We ran MS1 on the (100) surface of ScV2 (I4/mmm) (7.9 Å film) and found that its electronic DOS in a window of about ±0.2 eV centered on the Fermi energy is 1.194 states/eV per atom.
We ran DFT-r2SCAN on a neutral vacant carbon site (Va_C) in trigonal SrHfB2C2 (No. 164) (24-atom cell) and found that its electronic DOS in a window of about ±0.4 eV centered on the Fermi energy is 0.267 states/eV per atom.
When orthorhombic TaNbMo2Co10Al2 (No. 44) is calculated with DFT-r2SCAN, the theoretical density is 9.642 g/cm3, the mean nearest-neighbour distance is 2.455 Å, the cell length a is 5.282 Å, the unit cell dimension b is 8.271 Å, the c is 8.744 Å and the mean Ta–neighbor distance (12 nearest neighbors) is 2.584 Å.
When tetragonal IrRh4In5 (No. 123) is calculated with MACE-MPA-0 (machine-learned potential), the formation energy from the elements is -0.4 eV per atom.
When CoNi2CuPt (C2) is calculated with SOGGA, the electronic DOS in a window of about ±0.4 eV centered on the Fermi energy is 1.229 states/eV per atom, the near-E_F spin polarization is -54.87 % and the largest on-site spin moment is 1.806 Bohr magnetons.
We ran DFT-r2SCAN on neutral arsenic on the indium site (As_In) in orthorhombic InGa2As3 (No. 25) (24-atom cell) (remark: doubtful) and found that its net magnetic moment of the simulation cell (spin only) is 0.104 Bohr magnetons and its largest on-site spin moment is 0.016 Bohr magnetons.
We ran DFT-HSE06 on a neutral S vacancy (site 2 of 3) in Zn2SSe (Cm) (36-atom cell) and found that its mean radial shift ⟨Δr⟩ of the defect's first neighbours (negative if inward) is -0.197 Å and its greatest distance moved by any host atom is 0.596 Å.
We ran DFT (LDA) on trigonal Sn2TiSe6 (No. 162) and found that its electronic DOS in a window of about ±0.4 eV centered on the Fermi energy is 0.601 states/eV per atom.